Computed values

| formula | space group | case | method | remark | substitution energy [eV] |
|---|---|---|---|---|---|
| Zr$_{3}$Zn$_{4}$Se | No. 140 | P replacing Se, 1 in 4 | r²SCAN | - | -0.40 |
| A15 Ti$_{3}$Ir | No. 223 | Sb replacing Ti, 1 in 24 | HSE | - | -0.55 |
| RbInMo$_{2}$O$_{8}$ | No. 164 | S replacing O (1-fold site), 1 in 24 | HSE | doubtful: it includes the strain energy of another functional's geometry | 2.10 |
| Nb$_{2}$CuAl$_{3}$ | No. 166 | Si replacing Al, 1 in 12 | r²SCAN | doubtful | 0.10 |
| delafossite AgInO$_{2}$ | - | Bi replacing Ag, 1 in 7 | HSE | doubtful: it includes the strain energy of another functional's geometry | 0.70 |
| chalcopyrite ZnSiP2 | I-42d | Bi substituting for Si, 1 in 8 | SevenNet-0 (machine-learned potential) | - | 1.78 |
| In3Al2P3Sb2 | Cm | N substituting for P (site 3 of 3), 1 in 9 | GGA-PBEsol | - | 0.44 |
| Ru$_{6}$NiAl$_{7}$ | No. 148 | Ge replacing Al (next to 1 Ni and 7 Ru), 1 in 14 | PET-OMat-S (machine-learned potential) | - | 0.43 |